Computed values

When BaCeO3 (Imma) is calculated with DFT (r2SCAN), the density ρ is 6.30 g/cm3, the energy relative to competing phases is -38 meV per atom and the cohesive energy is 6.33 eV atom⁻¹. In experiments on BaCeO3 (tetragonal), the density is 6.363 g/cm³.

We ran DFT (r2SCAN) on monoclinic AlPt4Zn11 (No. 12) and found that its density ρ is 11.35 g/cm3, its energy relative to competing phases is 12 meV per atom, its cohesive energy is 3.13 eV atom⁻¹ and its N(E_F) is 0.19 per eV per atom.

When tetragonal Al2ClI2P (No. 122) is calculated with DFT (r2SCAN), the density ρ is 3.32 g/cm3 and the cohesive energy is 3.33 eV atom⁻¹.

When triclinic NaCr4Ru(CO)20(C2HNF2)3(CN)F2 (No. 1) is calculated with r2SCAN+rVV10, the density ρ is 2.10 g/cm3 and the cohesive energy is 5.45 eV atom⁻¹.

We ran r2SCAN+rVV10 on orthorhombic Bi6Cl5CuS19Zr6 (No. 31) and found that its density ρ is 4.85 g/cm3, its energy relative to competing phases is 42 meV per atom and its cohesive energy is 4.46 eV atom⁻¹.

We ran DFT (r2SCAN) on K7LiSi8 (Pa-3) and found that its density ρ is 1.72 g/cm3, its energy relative to competing phases is -16 meV per atom and its cohesive energy is 2.98 eV atom⁻¹.

We ran DFT (r2SCAN) on Nb2PSe2 (P21/m) and found that its density ρ is 6.24 g/cm3, its energy relative to competing phases is 116 meV per atom, its cohesive energy is 5.19 eV atom⁻¹ and its N(E_F) is 0.39 per eV per atom.

When cubic AgO3Sb (No. 216) is calculated with DFT (r2SCAN), the density ρ is 6.79 g/cm3, the energy relative to competing phases is -57 meV per atom and the cohesive energy is 3.94 eV atom⁻¹.

We ran hybrid DFT (HSE06) on tetragonal Al7As16Ga8Sb (No. 121) and found that its density ρ is 4.55 g/cm3.

When rhombohedral B4Hf8O3 (No. 166) is calculated with DFT (r2SCAN), the density ρ is 12.19 g/cm3, the energy relative to competing phases is 106 meV per atom, the cohesive energy is 7.09 eV atom⁻¹ and the N(E_F) is 0.28 per eV per atom.

We ran DFT (r2SCAN) on tetragonal BaGaOZn (No. 129) and found that its density ρ is 6.14 g/cm3, its energy relative to competing phases is 60 meV per atom, its cohesive energy is 3.70 eV atom⁻¹ and its N(E_F) is 0.16 per eV per atom.

We ran DFT (r2SCAN) on rhombohedral Ga4Hf2N10NaSc3 (No. 160) and found that its density ρ is 6.58 g/cm3, its energy relative to competing phases is 29 meV per atom, its cohesive energy is 5.64 eV atom⁻¹ and its N(E_F) is 0.06 per eV per atom.

When orthorhombic Hg4S3Se (No. 31) is calculated with r2SCAN+rVV10, the density ρ is 7.68 g/cm3, the energy relative to competing phases is 42 meV per atom, the cohesive energy is 2.07 eV atom⁻¹ and the N(E_F) is 0.00 per eV per atom.

We ran r2SCAN+U on manganotapiolite (MnO6Ta2) and found that its density ρ is 8.00 g/cm3 and its energy relative to competing phases is 10 meV per atom. Experimentally, MnO6Ta2 (manganotantalite, Pbcn) has a density of 8.003 g/cm³ (given as specific gravity).

We ran r2SCAN+rVV10 on tetragonal Ag2In2SeTe3 (No. 81) (no spin) and found that its density ρ is 5.91 g/cm3 and its cohesive energy is 3.09 eV atom⁻¹.

When orthorhombic O4SSn (No. 62) is calculated with r2SCAN+rVV10, the density ρ is 4.33 g/cm3, the energy relative to competing phases is 47 meV per atom and the cohesive energy is 4.47 eV atom⁻¹. When it is measured, the density is 4.15 g/cm³.